formula & symmetry & system & method & remark & A(¹¹⁵In) principal value (smallest in magnitude) [MHz] & ¹¹⁵In A-tensor principal component (middle in magnitude) [MHz] & ¹¹⁵In hyperfine A-tensor eigenvalue with the largest absolute value [MHz] \\
\hline
bixbyite In2O3 & Ia-3 & interstitial H next to interstitial O, charge 0, spin 1/2, about C1 symmetry, nucleus: In with 7 O at 2.16 to 2.39 Å and 1 H at 2.43 Å, 2.18 Å from the atom with the most spin & HSE & this charge is never the stable one; the isotropic part lacks core polarization & -131 & -138 & -142 \\